Formula & Symmetry & Case & Theory & Density of electronic states g(E) within roughly 0.4 eV on either side of the Fermi level [states/eV per atom] \\
\hline
Bi2Ni(110) surface & No. 205 & t_film = 6.9 Å & PBEsol & 0.527 \\